DFT results

## SrLa2Y5NiBi6S2 (P63mc, hexagonal), (0001)-oriented surface
r2SCAN meta-GGA results
remark: on the first side of (0001), nearest to Sr
activation barrier Ea for dissociative adsorption of H2(g) calculated with the r2SCAN functional: 0.08 eV